Within DFT-LDA, ordered W0.5Mo0.5Te2 (Pmma) (remark: doubtful) is found to have a directional harmonic mean hole mass ⟨1/mh*⟩⁻¹ of 1.483 m_e.
Cd2Zn2S3Se (P3m1) was studied in DFT-LDA, where its directional harmonic mean hole mass ⟨1/mh*⟩⁻¹ equals 0.315 m_e.